First-principles data

We ran DFT (r2SCAN) on FePd5 (Cmmm, no. 65) and found that its K_0 is 185 GPa. When Ni24Pt5 (I-43m, no. 217) is calculated with DFT (r2SCAN), the heat of formation is 0.01 eV/atom. When InGa3O6 (R3, no. 146) (temperature: 900, bands: hse06, carriers: electrons, doping: 19) is calculated with AMSET without the carriers' screening of phonons (r2SCAN's bands fitted to HSE06's, with spin-orbit coupling), the AMSET-calculated electron mobility μ_e at 900 K is 23 cm2/V·s, the μ_e (AMSET, 900 K, second-best axis) is 24 cm2/V·s, the relative contribution of polar optical phonons to electron scattering in the pure crystal at 900 K is 97 %, the polar optical phonon scattering rate of electrons in the pure crystal at 900 K is 281.6 per ps, the μ_n from AMSET at 900 K and 10¹⁹ electrons/cm³ is 20 cm2/V·s and the n-type electrical conductivity from AMSET at a carrier density of 10¹⁹ cm⁻³ and T = 900 K is 32 S/cm. When SnSeS (P21/c, no. 14) (temperature: 300, mass of: Sn, mass: 72.6) is calculated with Boltzmann equation in r2SCAN+rVV10, with Sn's mass set to 72.6, the directionally averaged κ_L at 300 K from the r2SCAN phonon BTE with one element's mass altered is 1.33 W/(m K), the largest principal value of the r2SCAN BTE lattice thermal conductivity tensor at 300 K with the mass of one element artificially altered is 1.98 W/(m K), the lowest directional κ_L at 300 K (r2SCAN, phonon BTE, mass of one element altered) is 0.83 W/(m K), the ratio of κ_ph along the most conductive direction to that along the least conductive at 300 K with one element assigned a different mass (Boltzmann transport, r²SCAN meta-GGA) is 2.39, the mean phonon thermal conductivity of the isotopically pure crystal at 300 K from the Boltzmann transport equation in r2SCAN, with the mass of one element altered is 1.35 W/(m K) and the average phonon linewidth-to-frequency ratio at 300 K from the r2SCAN Boltzmann transport equation with the mass of one element modified is 1.77 %.